Computed values

r2SCAN run on (011) LuNiRu surface [Imma, No. 74] (remark: on (011), S next to Lu and Ni, H to Lu and Ru) finished: energy of H2S's fragments side by side in r2SCAN = -3.23 eV
r2SCAN run on (116) InPt₇Si₂ surface [I4/mmm, No. 139] (remark: on (116), S next to In and Pt, H to Pt) finished: energy of H2S's fragments side by side in r2SCAN = -1.14 eV
r2SCAN run on GdNiZn [Pnma], (210) surface (remark: on (210), next to Gd and Ni) finished: energy of H2S's fragments side by side in r2SCAN = -2.40 eV
r2SCAN run on (210) GaLuPd surface [Pnma, No. 62] (remark: on (210), S next to Lu, H to Ga, Lu and Pd) finished: energy of H2S's fragments side by side in r2SCAN = -2.11 eV
r2SCAN run on (112) In₄NiTm surface [Cmcm, No. 63] (remark: on (112), S next to Ni and Tm, H to In and Tm) finished: energy of H2S's fragments side by side in r2SCAN = -1.51 eV
r2SCAN run on (011) In₄La₃Pt₄ surface [Immm, No. 71] (remark: on (011), S next to La, H to Pt) finished: energy of H2S's fragments side by side in r2SCAN = -2.05 eV
r2SCAN run on (103) GaGe₃La₂Pd₄ surface [P4mm, No. 99] (remark: on the second side of (103), S next to La, H to Ga, La and Pd) finished: energy of H2S's fragments side by side in r2SCAN = -1.70 eV
r2SCAN run on (101) Ni₂SiTi surface [Pnma, No. 62] (remark: on (101), next to Ni and Ti) finished: energy of H2S's fragments side by side in r2SCAN = -2.35 eV